compound & symmetry & theory & plasma frequency [eV] & rms Fermi velocity [×10⁵ m/s] & resistivity times mean free path [×10⁻¹⁶ Ω m²] & spin polarisation of current [%] \\
\hline
AlRuNiZr & F$\bar{4}$3m & DFT-r2SCAN & 4.07 & 4.07 & 13.0 & 41 \\